DFT results

DFT-r2SCAN predicts that a neutral Co vacancy (V_Co) in CoFe₃ (I4/mmm) (32-atom host supercell, Fe-rich regime) has a formation energy E_f of 2.3 eV.
HSE06@PBE gives the (100) surface of Ga5NP4 (Imm2) (5.6 Å film) an ionisation energy of 5.9 eV.
revTPSS predicts that β-quartz GeO2 (P6222) has an E_f of -1.6 eV per atom. Measurements on GeO2 (phase not stated) find a formation enthalpy of -580 kJ/mol (298 K).
DFT-PBEsol predicts that a neutral F vacancy (V_F) (3-fold site) in Ba₂CuF₆ (Cmce) (36 atoms per supercell) has a cell spin magnetic moment of 3 μB and a maximum local spin moment of 0.581 μB.
HSE06+D3 predicts that a free-standing 2D crystal of Mo₂Se₃Te₃W (Cm) (2L) has a calculated Eg (direct) of 1.548 eV.
GAM predicts that the (100) FeTa₆V surface (I4/mmm) (d_slab = 6.7 Å) (remark: doubtful) has an electronic density of states near the Fermi level (within about 0.2 eV) of 1.353 states/eV per atom.
DFT-HSE06 predicts that Pt-site Al (Al_Pt) in A15 PtV₃ (Pm3̄n) (with 12.5% aluminum) has an electronic density of states near the Fermi level (within about 0.4 eV) of 0.615 states/eV per atom.
DFT-r2SCAN gives Se-site Si (Si_Se) in zinc-blende BeSe (F4̄3m) (sublattice concentration 1/27) a lattice parameter a of 5.166 Å, a ⟨d⟩ from the doped site to its 4 NNs of 2.293 Å and a per-atom volume change ΔV/V0 of 0.233 %.
DFT-HSE06 predicts that B₄Mg₁₁N₁₂Sc (Cm) (distant pair) has a calculated width of the largest electronic gap close to EF of 1.604 eV and a calculated ε(lowest unoccupied) − ε(highest occupied) of 1.604 eV.
DFT-r2SCAN gives the (112̄0) CoFe₅Mn₂ surface (R3m) (d_slab = 6.0 Å) an electronic density of states near the Fermi level (within about 0.2 eV) of 0.539 states/eV per atom, a spin polarization near the Fermi level of -51.17 % and a maximum local spin moment of 4.095 μB.
DFT-r2SCAN predicts that a neutral Pd vacancy (V_Pd) (site 6 of 6) in CuIn₄Pd₁₅ (P4/mmm) (40 atoms per supercell) has an average outward breathing displacement of the defect's nearest neighbours of -0.034 Å and a greatest distance moved by any host atom of 0.057 Å.
DFT-HSE06 predicts that Zn-site Li (Li_Zn) in Hg₃STe₃Zn (R3m) (sublattice concentration 1/4) has a calculated width of the largest electronic gap close to EF of 0.632 eV and a calculated ε(lowest unoccupied) − ε(highest occupied) of 0.000 eV.